First-principles data

formula  system  functional  remark  result
Si(111) with a monolayer of H (one on each outermost Si atom)  etch step (*Si)GeCl3 → *SiCl + GeCl2(g) (GeCl2 leaving), 1.15 nm² supercell  transition-state theory on rev-vdW-DF2//r2SCAN+rVV10  r2SCAN+rVV10 missed its lab check on barriers  log10(k/s⁻¹) for barrier crossing at 25 °C -3.2; log10(k/s⁻¹) for barrier crossing at 250 °C 3.8; log10(k/s⁻¹) for barrier crossing at 600 °C 7.6
α-cristobalite SiO2(101) with 4.9 single silanols per nm²  reaction O-Sn(NMe2)3* → O-SnH(NMe2)2* + MeN=CH2 (β-hydride elimination; following O-H* + Sn(NMe2)4 → O-Sn(NMe2)3* + HNMe2; the grafted Sn is bonded to one O of the surface), 1.63 nm² cell  transition-state theory on ωB97M-V//r2SCAN+rVV10 with a CCSD(T) cluster correction  not checked against measurements  log10 of the rate constant in s⁻¹ at 100 °C -18.0; log10 of the rate constant in s⁻¹ at 200 °C -11.4; log10 of the rate constant in s⁻¹ at 300 °C -7.1; log10 of the rate constant in s⁻¹ at 400 °C -4.1
Si0.5Ge0.5(100), with OH on each dimer's Si and H on its Ge, on alternate sides of the row  etch step (*Ge)(*GeH)(*Si)Si(OH) + HF(g) + H2O(g) → (*Ge)(*GeH)SiF(OH) + *SiH + H2O(g) (HF breaking the Si-Si back bond, with H2O as the proton's relay), at the Si that starts bonded to O at 1.66, Si at 2.36, Ge at 2.40 and Ge at 2.47 Å, whose 2.36 Å bond breaks, 1.22 nm² cell  transition-state theory on r2SCAN+rVV10  this method missed its lab check on barriers; one random arrangement of the alloy; other bonds change too  log10 of the rate constant in s⁻¹ for reaction from the adsorbed state at 25 °C -11.6; log10 of the rate constant in s⁻¹ for reaction from the adsorbed state at 250 °C -1.5; log10 of the rate constant in s⁻¹ for reaction from the adsorbed state at 600 °C 4.0